Computed values

| crystal | case | theory | remark | result |
|---|---|---|---|---|
| CH2N adsorbed on Al/Cu-terminated η2-CuAl(001) (axes b < c < a) | - | rev-vdW-DF2 | - | net Bader charge of the adsorbate -0.93 e; work-function difference between the surface with and without the adsorbate, one adsorbate per 1.23 nm² -0.37 eV; upper end of the adsorbate's harmonic vibrational spectrum 3007 1/cm |
| SiCl4 adsorbed on Si-terminated tetragonal WSi2(112) precovered with 18.5 W per nm² | 1.24 nm² cell | rev-vdW-DF2 | an adsorbed state may be short-lived; it may split as it lands; the layer is metastable | net Bader charge of the adsorbate -0.25 e; ΔΦ (after minus before adsorption) -0.59 eV; upper end of the adsorbate's harmonic vibrational spectrum 582 1/cm |
| H2O2 on α-cristobalite SiO2 (101) with 4.9 F per square nanometre | molecularly adsorbed at 0.61 per nm² | r²SCAN+rVV10 | - | net Bader charge of the adsorbate 0.01 e; vacuum-level change caused by the adsorbate -0.35 eV |
| CCHCHCC on the Al-precovered (13.2 atoms nm⁻²), Al/Co-terminated CoAl(110) surface | 0.91 nm² surface supercell | rev-vdW-DF2 | - | net Bader charge of the adsorbate -3.03 e; ΔΦ (after minus before adsorption) -0.39 eV; upper end of the adsorbate's harmonic vibrational spectrum 3082 1/cm |
| Al(CH3)3 on Rh(111) in the presence of preadsorbed acac (1.9 ligands/nm²) | 1.57 nm² cell, acac: acetylacetonate | rev-vdW-DF2 | an adsorbed state may be short-lived | net Bader charge of the adsorbate 0.81 e; ΔΦ (after minus before adsorption) -0.01 eV; upper end of the adsorbate's harmonic vibrational spectrum 3034 1/cm |
| Sn(NMe2)4 adsorbed on fluorinated anatase TiO2(101), with 5.2 terminal F and 5.2 bridging F per nm² | coverage 0.86 per nm², intact | r²SCAN+rVV10 | the gap nearly closes, so it's sensitive to the cell and method; at best metastable, as a reacted form is lower in r2SCAN+rVV10 | net Bader charge of the adsorbate 0.87 e; vacuum-level change caused by the adsorbate -2.16 eV; unsigned net spin moment of the adsorbate by Hirshfeld population analysis 0.84 μB |
| atomic O adsorbed on Ir(211) precovered with 7.3 CO per nm² | 1.09 nm² cell | rev-vdW-DF2 | the layer rearranges into a higher form than its reference, and a lower one may exist; the layer has a lower arrangement that the search missed | net Bader charge of the adsorbate -0.71 e; ΔΦ (after minus before adsorption) 0.05 eV; upper end of the adsorbate's harmonic vibrational spectrum 593 1/cm |
| SiH2I at Si-terminated MoSi2(112) (tetragonal polymorph) precovered by 4.0 N(CH3)2 per nm² | 1.24 nm² surface supercell | rev-vdW-DF2 | - | net Bader charge of the adsorbate -0.19 e; ΔΦ (after minus before adsorption) 0.49 eV; upper end of the adsorbate's harmonic vibrational spectrum 2158 1/cm |
| adsorption of CF2 on fluorinated wurtzite ZnO(0001) carrying 5.6 bridging F per square nanometre | molecularly adsorbed at 0.92 per nm² | r²SCAN+rVV10 | the slab has an unscreened polarization field; a bond of the surface opens | net Bader charge of the adsorbate -0.01 e; vacuum-level change caused by the adsorbate 0.31 eV |
| BCl3 adsorbed on AlN(0001), with OH on three in four of the top Al atoms and H2O on the rest | coverage 1.00 per nm², intact | r²SCAN+rVV10 | the slab has an unscreened polarization field; the surface is metastable, as it has a lower form; a bond of the surface opens | net Bader charge of the adsorbate 0.07 e; vacuum-level change caused by the adsorbate 0.97 eV |
| cyclo[CCCHCHCHCH] adsorbed on Ru/Si-terminated CsCl-type RuSi(110) precovered with 12.3 Si per nm² | 0.97 nm² surface supercell | rev-vdW-DF2 | - | net Bader charge of the adsorbate -1.37 e; ΔΦ (after minus before adsorption) -0.38 eV; upper end of the adsorbate's harmonic vibrational spectrum 3095 1/cm |
| SiMe2(NMe2)2 adsorbed on hydroxylated monoclinic HfO2(001), with 7.6 bridging OH per nm² | molecularly adsorbed at 0.95 per nm² | r²SCAN+rVV10 | - | net Bader charge of the adsorbate 0.07 e; vacuum-level change caused by the adsorbate -0.61 eV |
| CH2CH2I on Mo(110) in the presence of preadsorbed Cp (2.3 × 10¹⁴ cm⁻²) | 1.75 nm² surface supercell | rev-vdW-DF2 | an adsorbed state may be short-lived | net Bader charge of the adsorbate -0.72 e; ΔΦ (after minus before adsorption) 0.63 eV; upper end of the adsorbate's harmonic vibrational spectrum 3096 1/cm |
| CH2CHN(CH2)CH2 adsorbed on Al-terminated Ni2Al3(10-11) | - | rev-vdW-DF2 | - | net Bader charge of the adsorbate -1.53 e; work-function difference between the surface with and without the adsorbate, one adsorbate per 1.21 nm² -0.33 eV; upper end of the adsorbate's harmonic vibrational spectrum 3062 1/cm |
| AlCpI adsorbed on Al-terminated NiAl(100) | - | rev-vdW-DF2 | an adsorbate's ring lies on the surface, and has nearly left its metal; some starts fell apart, so it may be short-lived | net Bader charge of the adsorbate -3.05 e; work-function difference between the surface with and without the adsorbate, one adsorbate per 1.0 nm² -0.07 eV; upper end of the adsorbate's harmonic vibrational spectrum 2945 1/cm |
| SiF3 on Mo3Si(110) with Si termination and an F precoverage of 14.8 per nm² | 1.35 nm² surface supercell | rev-vdW-DF2 | the surface itself rearranges; the layer rearranges into a higher form than its reference, and a lower one may exist; the layer has a lower arrangement that the search missed; may include a further rebuilding of the surface | net Bader charge of the adsorbate 0.00 e; ΔΦ (after minus before adsorption) -0.01 eV; upper end of the adsorbate's harmonic vibrational spectrum 933 1/cm |